Calculated properties

alpha-nitrogen (N), at 4 GPa; SevenNet-l3i5+D3(BJ) (machine-learned potential); volume: 14 Å^3/atom